1. orthorhombic BaS3 (#18): r2SCAN+rVV10 elastic stiffness C44 16.3 GPa, elastic stiffness C55 17.8 GPa, elastic stiffness C66 20.3 GPa